DFT results

r²SCAN gives LiSb3O4Cl2 in Amm2 (remark: without LO-TO splitting) a highest Γ-point phonon frequency of 580 cm-1.
r2SCAN+D3(BJ) predicts that Cd2Ga2S5 in P-3m1 (remark: without LO-TO splitting) has a highest Γ-point phonon frequency of 456 cm-1.
GGA-PBEsol predicts that Hf2Nb2N3 in I4/mmm (remark: without LO-TO splitting) has a highest Γ-point phonon frequency of 639 cm-1.
r²SCAN predicts that CrNi2Ag in P4/mmm (under 5 GPa pressure) (remark: without LO-TO splitting) has a highest Γ-point phonon frequency of 317 cm-1.
r²SCAN gives AgCuCdPbSe4 in I-4 (remark: without LO-TO splitting) a highest Γ-point phonon frequency of 192 cm-1.
PET-MAD-S 1.6 (machine-learned potential) gives Ga3PAsSb in P3m1 (using the In3PAsSb cell parameters) (remark: without LO-TO splitting) a highest Γ-point phonon frequency of 290 cm-1.
PET-OMat-S (machine-learned potential) gives YZrSnC in P-3m1 (remark: without LO-TO splitting) a highest Γ-point phonon frequency of 507 cm-1.
GGA-PBEsol predicts that NaCuC2 in P4/mmm ((110)-plane biaxial strain: -2%) (remark: without LO-TO splitting) has a highest Γ-point phonon frequency of 2038 cm-1.